{"formula": "Cu₂HfGe", "sg": "P6₃/mmc", "xc": "DFT-r2SCAN", "density [g/cm³]": 10.56, "cohesive energy [eV/atom]": 4.79, "states at Fermi level [per eV per atom]": 0.15}